DFT results

Q: What does r2SCAN + one-dimensional multiphonon theory with HSE06 coupling give for a nearest-neighbor Al_Si–Si_N pair in β-Si3N4 (on the N site with 3 Si neighbours at a mean 1.73 Å, net spin 1 μB at charge +1 and 0 μB at charge 0) (remark: one charge is never the lowest (negative U); the pair isn't bound at some charges; such values missed their lab check badly, and real capture can be far faster)?
A: The direct multiphonon capture cross-section at 300 K (hole capture at charge 0) is 4e-17 cm².

Task: estimate the r2SCAN + one-dimensional multiphonon theory with HSE06 coupling result for a nearest-neighbor Ti_Hf–H_i pair in monoclinic HfO2 (net spin 1 μB at charge -2 and 2 μB at charge -3) (remark: the pair isn't bound at some charges; one charge would lose its carrier to a band; such values missed their lab check badly, and real capture can be far faster).
Answer: direct multiphonon capture cross-section at 300 K (electron capture at charge -2) 3.7e-22 cm²

Task: estimate the HSE06 + one-dimensional multiphonon theory result for Rh_Hf in ordered Hf0.5Zr0.5O2 (Pc) (net spin 0 μB at charge -1 and 1 μB at charge -2) (remark: the host also self-traps holes; other routes probably dominate; such values missed their lab check badly, and real capture can be far faster).
Answer: direct multiphonon capture cross-section at 300 K (hole capture at charge -2) 5.2e-24 cm², direct multiphonon capture cross-section at 450 K (hole capture at charge -2) 1.3e-22 cm², direct multiphonon capture coefficient at 300 K (hole capture at charge -2) 3.9e-17 cm³/s and activation energy of the capture cross-section near 300 K (hole capture at charge -2) 0.17 eV

Task: estimate the DD-r2SCAN + one-dimensional multiphonon theory with HSE06 coupling result for Ni_Hf in zircon-type HfSiO4 (net spin 3 μB at charge +1 and 2 μB at charge 0) (remark: such values missed their lab check badly, and real capture can be far faster).
Answer: direct multiphonon capture cross-section at 300 K (hole capture at charge 0) 1.6e-16 cm²